With r2SCAN on HSE06 geometries, we obtain for Zn incorporated on the Si sublattice in beta-silicon nitride [P63/m] (charge 0, spin 1, about Cs symmetry, nucleus: Si with 4 N at 1.72 to 1.73 Å, 4.1 Å from the atom with the most spin, mean of 2 alike) (remark: the isotropic part lacks core polarization) an isotropic ²⁹Si hyperfine coupling a of 11.4 MHz and an axial ²⁹Si hyperfine coupling b (A∥ = a + 2b) of 0.16 MHz.
With PBEsol on HSE06 geometries, we obtain for Al on a lattice site complexed with a vacancy in diamond cubic silicon (charge 0, spin 1/2, about C2h symmetry, nucleus: Si with 4 Si at 2.36 to 2.39 Å, 4.0 Å from the atom with the most spin, mean of 2 alike) (remark: sensitive to the k-mesh; the isotropic part lacks core polarization) an isotropic ²⁹Si hyperfine coupling a of -5.97 MHz and an axial ²⁹Si hyperfine coupling b (A∥ = a + 2b) of -1.57 MHz.